When Cd3Zn2Se4Te (Cm) is calculated with DFT-PBEsol, the orientationally averaged effective hole mass (harmonic average) is 0.163 m0 and the Γ-point frequency of the computational cell's topmost phonon branch is 213.9 cm^-1.
We ran AM05 on chalcopyrite BeGeN$_{2}$ and found that its orientationally averaged effective hole mass (harmonic average) is 0.538 m0.
When Al5P2As3 (R3m) is calculated with r2SCAN+rVV10, the orientationally averaged effective hole mass (harmonic average) is 0.317 m0.
When MgAl$_{2}$GeN$_{4}$ (I-42m) is calculated with TPSS (remark: doubtful), the orientationally averaged effective hole mass (harmonic average) is 0.693 m0.
When Mg$_{4}$BiPN$_{6}$ (Cm) is calculated with LAK (remark: doubtful), the orientationally averaged effective hole mass (harmonic average) is 1.684 m0.
When Ba$_{4}$As$_{2}$ClBr (P2/m) is calculated with DFT-PBEsol (remark: doubtful), the orientationally averaged effective hole mass (harmonic average) is 1.103 m0.
When SrSi$_{4}$O$_{9}$ (C2) is calculated with DFT-r2SCAN (remark: doubtful), the orientationally averaged effective hole mass (harmonic average) is 2.225 m0.
We ran DFT-PBEsol on SrPbSn$_{2}$O$_{6}$ (Imm2) and found that its orientationally averaged effective hole mass (harmonic average) is 1.645 m0, its VRH shear modulus G is 66.66 GPa, its Young's modulus E in the Hill approximation is 174.6 GPa, its polycrystalline Poisson's ratio ν (Hill average) is 0.309 and its longitudinal wave speed c$_{L}$ in a polycrystal is 5.563 km/s.
When AgAuAl$_{2}$O$_{4}$ (P-6m2) ((1+1) SL) is calculated with DFT-PBEsol, the orientationally averaged effective hole mass (harmonic average) is 0.434 m0, the VRH shear modulus G is 68.26 GPa, the Young's modulus E in the Hill approximation is 182.0 GPa, the Γ-point frequency of the computational cell's topmost phonon branch is 776.2 cm^-1 and the polycrystalline Poisson's ratio ν (Hill average) is 0.333.
We ran LAK on GaAl$_{2}$BAs$_{4}$ (Amm2) and found that its orientationally averaged effective hole mass (harmonic average) is 0.229 m0.
We ran EV93 on Mg2CdHgS3Se (Pm) and found that its orientationally averaged effective hole mass (harmonic average) is 0.550 m0.
When Li2Ca2SbBi (P-6m2) is calculated with rVV10 (remark: doubtful: the gap is so narrow that the bands may be inverted), the orientationally averaged effective hole mass (harmonic average) is 0.141 m0.